## hydroxylated α-cristobalite SiO2(101) (single silanols, 4.9 OH/nm²), band of the antisymmetric C-H stretch of CH3 bonded to N (the higher in wavenumber of 2 such; 5 modes per cell) at the reacting site after the step O-SiMe3* + Sn(NMe2)4 → O-Sn(NMe2)3* + SiMe3(NMe2) (earlier: SiMe3(NMe2) binds at O-H and loses NMe2 as HNMe2), cell area 1.6 nm²
rev-vdW-DF2 results
remark: such values missed their lab check in r2SCAN+rVV10; the product may have lower forms
intensity-weighted mean harmonic frequency: 3022 1/cm